Relaxed structures from a DFT study of O2 adsorbed on Ru(10-15) precovered with 1.2 chd per nm²

They can include metastable forms and reference structures, such as a clean host or a free molecule. Learned potentials proposed many of the starting structures, and made any amorphous part.

A slab (C12H16O2Ru100), relaxed in rev-vdW-DF2 with the first 50 atoms held:
130
Lattice="14.2115 0 0 -6.4626 11.9131 0 0 0 25" pbc="T T F"
Ru 7.378 0.919 6
Ru 6.086 3.301 6
Ru 4.793 5.684 6
Ru 3.501 8.067 6
Ru 2.208 10.449 6
Ru 0.273 0.148 6.134
Ru -1.02 2.53 6.134
Ru -2.312 4.913 6.134
Ru -3.605 7.296 6.134
Ru -4.897 9.678 6.134
Ru 4.793 1.058 6.803
Ru 3.501 3.441 6.803
Ru 2.208 5.824 6.803
Ru 0.916 8.206 6.803
Ru -0.377 10.589 6.803
Ru 11.899 0.287 6.937
Ru 10.607 2.67 6.937
Ru 9.314 5.053 6.937
Ru 8.022 7.435 6.937
Ru 6.729 9.818 6.937
Ru 2.208 1.198 7.607
Ru 0.916 3.581 7.607
Ru -0.377 5.963 7.607
Ru -1.669 8.346 7.607
Ru -2.962 10.729 7.607
Ru 9.314 0.427 7.741
Ru 8.022 2.81 7.741
Ru 6.729 5.192 7.741
Ru 5.437 7.575 7.741
Ru 4.144 9.957 7.741
Ru -0.377 1.338 8.411
Ru -1.669 3.72 8.411
Ru -2.962 6.103 8.411
Ru -4.254 8.485 8.411
Ru -5.547 10.868 8.411
Ru 6.729 0.567 8.544
Ru 5.437 2.949 8.544
Ru 4.144 5.332 8.544
Ru 2.852 7.714 8.544
Ru 1.559 10.097 8.544
Ru 11.25 1.477 9.214
Ru 9.957 3.86 9.214
Ru 8.665 6.242 9.214
Ru 7.372 8.625 9.214
Ru 6.08 11.008 9.214
Ru 4.144 0.706 9.348
Ru 2.852 3.089 9.348
Ru 1.559 5.471 9.348
Ru 0.267 7.854 9.348
Ru -1.026 10.237 9.348
Ru 8.674 1.622 10.015
Ru 7.374 4.003 10.011
Ru 6.089 6.388 10.01
Ru 4.795 8.772 10.012
Ru 3.503 11.146 10.012
Ru 1.57 0.849 10.114
Ru 0.277 3.231 10.127
Ru -1.023 5.621 10.123
Ru -2.306 7.989 10.122
Ru -3.604 10.381 10.113
Ru 6.071 1.766 10.806
Ru 4.79 4.127 10.806
Ru 3.482 6.526 10.818
Ru 2.213 8.91 10.786
Ru 0.905 11.277 10.814
Ru 13.178 0.979 10.937
Ru 11.879 3.367 10.921
Ru 9.302 8.126 10.945
Ru 8.013 10.517 10.938
Ru 10.593 5.75 10.953
Ru 2.187 4.268 11.592
Ru -1.694 11.418 11.592
Ru 10.572 1.118 11.721
Ru 3.492 1.893 11.68
Ru 9.29 3.495 11.713
Ru 8 5.88 11.709
Ru 0.9 6.649 11.672
Ru 6.702 8.264 11.718
Ru -0.389 9.047 11.664
Ru 5.422 10.649 11.724
Ru 0.899 2.003 12.318
Ru -0.395 4.393 12.325
Ru -1.71 6.81 12.336
Ru -2.965 9.184 12.304
Ru -4.277 11.565 12.315
Ru 8.025 1.269 12.447
Ru 5.443 6.039 12.45
Ru 6.68 3.622 12.494
Ru 4.097 8.388 12.484
Ru 2.799 10.774 12.485
Ru 12.579 2.171 13.11
Ru 11.323 4.559 13.147
Ru 8.736 9.395 13.13
Ru 7.432 11.724 13.082
Ru 9.99 7.002 13.159
Ru 1.615 8.584 13.222
Ru 5.461 1.49 13.301
Ru 4.224 3.763 13.3
Ru 2.873 6.261 13.305
Ru 0.347 10.908 13.306
H -0.025 4.767 14.297
H 7.196 6.616 14.399
O 5.959 0.135 14.544
O 3.344 4.916 14.542
C 11.755 2.287 15.142
C -1.051 2.052 15.228
C 11.256 3.648 15.201
C -2.065 4.763 15.182
C 9.199 6.77 15.211
C -4.658 9.247 15.194
C 8.143 9.461 15.22
H 11.038 1.469 15.251
C -0.564 4.551 15.276
C 7.693 6.931 15.341
C -4.14 7.889 15.254
H 6.204 8.514 15.337
H -3.962 10.069 15.378
H 13.47 1.037 15.516
H 0.9 2.968 15.495
H 10.205 3.784 15.475
H -3.093 7.766 15.548
H 7.815 10.472 15.507
H -2.432 5.703 15.598
H 9.596 5.818 15.57
C 7.231 8.352 15.704
C -0.155 3.154 15.752
H -0.115 5.324 15.924
H 7.33 6.221 16.104
H 7.187 8.443 16.807
H -0.219 3.134 16.859

A slab (C12H16O2Ru100), relaxed in rev-vdW-DF2 with the first 50 atoms held:
130
Lattice="14.2115 0 0 -6.4626 11.9131 0 0 0 25" pbc="T T F"
Ru 7.378 0.919 6
Ru 6.086 3.301 6
Ru 4.793 5.684 6
Ru 3.501 8.067 6
Ru 2.208 10.449 6
Ru 0.273 0.148 6.134
Ru -1.02 2.53 6.134
Ru -2.312 4.913 6.134
Ru -3.605 7.296 6.134
Ru -4.897 9.678 6.134
Ru 4.793 1.058 6.803
Ru 3.501 3.441 6.803
Ru 2.208 5.824 6.803
Ru 0.916 8.206 6.803
Ru -0.377 10.589 6.803
Ru 11.899 0.287 6.937
Ru 10.607 2.67 6.937
Ru 9.314 5.053 6.937
Ru 8.022 7.435 6.937
Ru 6.729 9.818 6.937
Ru 2.208 1.198 7.607
Ru 0.916 3.581 7.607
Ru -0.377 5.963 7.607
Ru -1.669 8.346 7.607
Ru -2.962 10.729 7.607
Ru 9.314 0.427 7.741
Ru 8.022 2.81 7.741
Ru 6.729 5.192 7.741
Ru 5.437 7.575 7.741
Ru 4.144 9.957 7.741
Ru -0.377 1.338 8.411
Ru -1.669 3.72 8.411
Ru -2.962 6.103 8.411
Ru -4.254 8.485 8.411
Ru -5.547 10.868 8.411
Ru 6.729 0.567 8.544
Ru 5.437 2.949 8.544
Ru 4.144 5.332 8.544
Ru 2.852 7.714 8.544
Ru 1.559 10.097 8.544
Ru 11.25 1.477 9.214
Ru 9.957 3.86 9.214
Ru 8.665 6.242 9.214
Ru 7.372 8.625 9.214
Ru 6.08 11.008 9.214
Ru 4.144 0.706 9.348
Ru 2.852 3.089 9.348
Ru 1.559 5.471 9.348
Ru 0.267 7.854 9.348
Ru -1.026 10.237 9.348
Ru 8.672 1.621 10.005
Ru 7.372 4.008 10.003
Ru 6.087 6.387 10.027
Ru 4.792 8.77 10.006
Ru 3.501 11.155 10.006
Ru 1.558 0.852 10.126
Ru 0.281 3.228 10.12
Ru -1.015 5.62 10.112
Ru -2.305 7.997 10.124
Ru -3.6 10.382 10.129
Ru 6.067 1.756 10.791
Ru 4.785 4.139 10.778
Ru 3.489 6.531 10.793
Ru 2.209 8.911 10.796
Ru 0.912 11.283 10.797
Ru 11.878 3.363 10.925
Ru 10.592 5.74 10.946
Ru 9.299 8.13 10.932
Ru 8.004 10.517 10.918
Ru 13.177 0.979 10.952
Ru 3.453 1.866 11.62
Ru 2.188 4.271 11.643
Ru -0.4 9.041 11.648
Ru -1.696 11.418 11.644
Ru 10.595 1.126 11.716
Ru 9.309 3.512 11.702
Ru 8.018 5.895 11.72
Ru 0.89 6.656 11.655
Ru 6.7 8.274 11.72
Ru 5.415 10.646 11.71
Ru 0.866 2.046 12.34
Ru -0.398 4.417 12.318
Ru -1.707 6.78 12.341
Ru -2.979 9.155 12.329
Ru -4.274 11.537 12.337
Ru 7.989 1.211 12.452
Ru 6.725 3.61 12.484
Ru 5.394 6.025 12.484
Ru 4.093 8.396 12.471
Ru 2.805 10.773 12.476
Ru 12.57 2.28 13.147
Ru 10.005 6.983 13.094
Ru 8.682 9.315 13.117
Ru 7.438 11.714 13.143
Ru 11.343 4.56 13.162
Ru 2.863 6.217 13.223
Ru 1.607 8.591 13.23
Ru 0.324 10.954 13.231
Ru 5.469 1.455 13.265
Ru 4.125 3.821 13.258
H 2.486 0.001 14.427
H 5.849 6.13 14.469
H 8.36 3.012 14.612
C 7.335 3.417 14.58
O 11.798 2.481 14.893
O 11.086 3.764 14.895
C 6.322 2.423 15.018
H 8.026 5.434 14.988
H 6.788 8.924 15.101
C 7.58 9.679 15.094
C 0.423 0.18 15.197
C 4.734 4.372 15.245
C 7.18 11.068 15.203
C 5.006 2.952 15.294
C 5.878 5.371 15.322
C 8.945 9.302 15.28
C 7.262 4.728 15.357
C -4.57 11.753 15.376
H 0.112 1.173 15.531
H 6.141 11.302 15.455
H 6.652 1.544 15.593
H 9.125 8.266 15.598
H -3.274 10.039 15.698
H 4.277 2.307 15.794
H 3.823 4.677 15.777
C -4.323 10.325 15.877
H 2.356 0.567 16.066
H 5.733 6.032 16.197
H 7.517 4.503 16.413
H -4.474 10.313 16.975

A slab (C12H16O2Ru100), relaxed in rev-vdW-DF2 with the first 50 atoms held:
130
Lattice="14.2115 0 0 -6.4626 11.9131 0 0 0 25" pbc="T T F"
Ru 7.378 0.919 6
Ru 6.086 3.301 6
Ru 4.793 5.684 6
Ru 3.501 8.067 6
Ru 2.208 10.449 6
Ru 0.273 0.148 6.134
Ru -1.02 2.53 6.134
Ru -2.312 4.913 6.134
Ru -3.605 7.296 6.134
Ru -4.897 9.678 6.134
Ru 4.793 1.058 6.803
Ru 3.501 3.441 6.803
Ru 2.208 5.824 6.803
Ru 0.916 8.206 6.803
Ru -0.377 10.589 6.803
Ru 11.899 0.287 6.937
Ru 10.607 2.67 6.937
Ru 9.314 5.053 6.937
Ru 8.022 7.435 6.937
Ru 6.729 9.818 6.937
Ru 2.208 1.198 7.607
Ru 0.916 3.581 7.607
Ru -0.377 5.963 7.607
Ru -1.669 8.346 7.607
Ru -2.962 10.729 7.607
Ru 9.314 0.427 7.741
Ru 8.022 2.81 7.741
Ru 6.729 5.192 7.741
Ru 5.437 7.575 7.741
Ru 4.144 9.957 7.741
Ru -0.377 1.338 8.411
Ru -1.669 3.72 8.411
Ru -2.962 6.103 8.411
Ru -4.254 8.485 8.411
Ru -5.547 10.868 8.411
Ru 6.729 0.567 8.544
Ru 5.437 2.949 8.544
Ru 4.144 5.332 8.544
Ru 2.852 7.714 8.544
Ru 1.559 10.097 8.544
Ru 11.25 1.477 9.214
Ru 9.957 3.86 9.214
Ru 8.665 6.242 9.214
Ru 7.372 8.625 9.214
Ru 6.08 11.008 9.214
Ru 4.144 0.706 9.348
Ru 2.852 3.089 9.348
Ru 1.559 5.471 9.348
Ru 0.267 7.854 9.348
Ru -1.026 10.237 9.348
Ru 8.668 1.619 10.007
Ru 7.378 4.003 10.025
Ru 6.081 6.386 10.025
Ru 4.79 8.771 10.008
Ru 3.499 11.151 10.008
Ru 1.563 0.858 10.13
Ru 0.28 3.23 10.129
Ru -1.013 5.617 10.113
Ru -2.304 8.001 10.119
Ru -3.6 10.38 10.121
Ru 6.084 1.758 10.827
Ru 4.774 4.143 10.795
Ru 3.513 6.525 10.804
Ru 2.208 8.912 10.798
Ru 0.916 11.297 10.794
Ru 11.894 3.36 10.946
Ru 10.598 5.748 10.941
Ru 9.298 8.135 10.939
Ru 8.001 10.521 10.922
Ru 13.17 0.984 10.957
Ru 3.455 1.889 11.608
Ru 0.891 6.652 11.649
Ru 10.591 1.117 11.707
Ru 9.269 3.497 11.728
Ru 2.197 4.259 11.668
Ru 8.029 5.898 11.697
Ru 6.688 8.266 11.723
Ru -0.397 9.034 11.652
Ru 5.414 10.649 11.711
Ru -1.693 11.407 11.653
Ru 0.879 2.046 12.334
Ru -0.383 4.418 12.315
Ru -1.682 6.804 12.315
Ru -2.976 9.154 12.322
Ru -4.283 11.54 12.328
Ru 7.971 1.252 12.496
Ru 6.803 3.626 12.515
Ru 5.433 6.119 12.515
Ru 4.091 8.369 12.486
Ru 2.803 10.771 12.476
Ru 11.308 4.629 13.131
Ru 10.021 6.965 13.085
Ru 8.697 9.32 13.115
Ru 7.436 11.711 13.148
Ru 12.575 2.242 13.167
Ru 2.836 6.21 13.238
Ru 1.617 8.581 13.235
Ru 0.319 10.966 13.229
Ru 5.472 1.315 13.301
Ru 4.084 3.79 13.336
O 5.818 4.723 13.86
H 2.543 0.024 14.288
H 9.802 1.804 14.415
O 4.453 2.288 14.51
C 7.84 9.485 15.146
C 0.507 0.04 15.18
C 11.795 2.045 15.226
C -2.137 4.532 15.199
C 10.657 4.701 15.204
H 7.114 8.673 15.248
C -4.97 9.235 15.24
C 7.353 10.849 15.207
C 10.285 2.158 15.35
C -1.58 3.19 15.257
H 8.746 3.694 15.293
C -4.457 11.73 15.271
H -1.469 5.374 15.394
H -0.527 3.098 15.543
H 10.292 5.703 15.48
H 9.537 8.219 15.539
H -3.013 10.129 15.499
H 6.304 10.996 15.482
H 0.153 0.992 15.581
H 12.221 1.112 15.6
C 9.77 3.57 15.682
C -4.065 10.332 15.757
H 2.466 0.593 15.906
H 9.945 1.452 16.127
H 9.699 3.674 16.783
H -4.129 10.322 16.864

A slab (C12H16O2Ru100), relaxed in rev-vdW-DF2 with the first 50 atoms held:
130
Lattice="14.2115 0 0 -6.4626 11.9131 0 0 0 25" pbc="T T F"
Ru 7.378 0.919 6
Ru 6.086 3.301 6
Ru 4.793 5.684 6
Ru 3.501 8.067 6
Ru 2.208 10.449 6
Ru 0.273 0.148 6.134
Ru -1.02 2.53 6.134
Ru -2.312 4.913 6.134
Ru -3.605 7.296 6.134
Ru -4.897 9.678 6.134
Ru 4.793 1.058 6.803
Ru 3.501 3.441 6.803
Ru 2.208 5.824 6.803
Ru 0.916 8.206 6.803
Ru -0.377 10.589 6.803
Ru 11.899 0.287 6.937
Ru 10.607 2.67 6.937
Ru 9.314 5.053 6.937
Ru 8.022 7.435 6.937
Ru 6.729 9.818 6.937
Ru 2.208 1.198 7.607
Ru 0.916 3.581 7.607
Ru -0.377 5.963 7.607
Ru -1.669 8.346 7.607
Ru -2.962 10.729 7.607
Ru 9.314 0.427 7.741
Ru 8.022 2.81 7.741
Ru 6.729 5.192 7.741
Ru 5.437 7.575 7.741
Ru 4.144 9.957 7.741
Ru -0.377 1.338 8.411
Ru -1.669 3.72 8.411
Ru -2.962 6.103 8.411
Ru -4.254 8.485 8.411
Ru -5.547 10.868 8.411
Ru 6.729 0.567 8.544
Ru 5.437 2.949 8.544
Ru 4.144 5.332 8.544
Ru 2.852 7.714 8.544
Ru 1.559 10.097 8.544
Ru 11.25 1.477 9.214
Ru 9.957 3.86 9.214
Ru 8.665 6.242 9.214
Ru 7.372 8.625 9.214
Ru 6.08 11.008 9.214
Ru 4.144 0.706 9.348
Ru 2.852 3.089 9.348
Ru 1.559 5.471 9.348
Ru 0.267 7.854 9.348
Ru -1.026 10.237 9.348
Ru 8.668 1.619 10.019
Ru 7.38 4.008 10.011
Ru 6.091 6.386 10.01
Ru 4.796 8.763 10.005
Ru 3.497 11.154 10.017
Ru 1.565 0.855 10.127
Ru 0.28 3.225 10.12
Ru -1.019 5.618 10.112
Ru -2.306 7.992 10.123
Ru -3.605 10.376 10.114
Ru 6.081 1.754 10.783
Ru 4.789 4.146 10.793
Ru 3.495 6.523 10.791
Ru 2.208 8.915 10.786
Ru 0.898 11.27 10.817
Ru 13.183 0.978 10.948
Ru 11.872 3.365 10.927
Ru 10.588 5.741 10.944
Ru 9.301 8.13 10.937
Ru 8.012 10.514 10.939
Ru 0.891 6.649 11.644
Ru -0.409 9.034 11.63
Ru -1.697 11.406 11.624
Ru 10.596 1.119 11.712
Ru 3.484 1.885 11.651
Ru 9.303 3.5 11.726
Ru 2.178 4.266 11.655
Ru 8.01 5.889 11.729
Ru 6.713 8.263 11.717
Ru 5.413 10.643 11.706
Ru 0.878 2.028 12.345
Ru -0.399 4.412 12.32
Ru -1.718 6.775 12.341
Ru -2.982 9.155 12.322
Ru -4.265 11.568 12.316
Ru 7.981 1.26 12.465
Ru 6.673 3.622 12.468
Ru 5.385 6.008 12.472
Ru 4.099 8.396 12.471
Ru 2.844 10.792 12.46
Ru 12.581 2.266 13.143
Ru 9.981 6.976 13.094
Ru 8.755 9.36 13.139
Ru 5.485 1.465 13.218
Ru 4.188 3.814 13.227
Ru 11.345 4.555 13.164
Ru 2.903 6.189 13.223
Ru 7.411 11.703 13.152
Ru 1.632 8.504 13.259
Ru 0.305 11.007 13.411
H 5.505 9.64 14.419
H -2.104 9.235 14.709
O 11.839 2.498 14.906
O 11.157 3.775 14.917
C 0.99 9.441 15.111
H -2.004 11.791 15.111
C -5.241 10.313 15.194
C -1.142 11.111 15.157
C 6.675 11.288 15.197
H 1.93 8.809 15.253
C 8.44 8.991 15.254
C -6.13 11.465 15.259
H -0.406 7.799 15.371
H 6.626 7.824 15.384
C 6.039 9.918 15.352
H -4.177 10.488 15.364
C 1.249 10.845 15.381
H 12.515 0.226 15.487
C -1.488 9.684 15.518
H 2.261 11.22 15.545
C 0.114 11.692 15.507
H 0.755 0.517 15.551
H 9.139 8.203 15.57
C 7.016 8.793 15.734
H 6.689 0.837 15.757
C -0.243 8.819 15.754
H 5.249 9.99 16.121
H -2.128 9.682 16.422
H -0.049 8.724 16.838
H 7.068 8.727 16.839
